DFT results

With hybrid DFT (HSE06), we obtain for a nearest-neighbor O_As–V_Ga pair in cubic gallium monoarsenide (charge 0, spin 1, about Cs symmetry, nucleus: As with 4 Ga at 2.45 to 2.48 Å, 4.13 Å from the atom with the most spin, mean of 2 alike) a quadrupole coupling eQVzz/h of ⁷⁵As of 15.7 MHz, a field-gradient asymmetry η of 0.44, a net spin on the atom (in its Voronoi cell) of 0.038 electrons, a net s spin on the atom (in its PAW sphere) of 0.002 electrons and a net p spin on the atom (in its PAW sphere) of 0.021 electrons.
Calculations on a nearest-neighbor As_Si–C_O pair in α-quartz silicon(IV) oxide (charge 0, spin 1/2, about C1 symmetry, nucleus: As with 2 O at 1.79 to 1.80 Å and 1 C at 1.89 Å, part of the defect, 1.89 Å from the atom with the most spin) with PBEsol on HSE06 geometries yield a quadrupole coupling eQVzz/h of ⁷⁵As of -277 MHz and a net spin on the atom (in its Voronoi cell) of 0.029 electrons.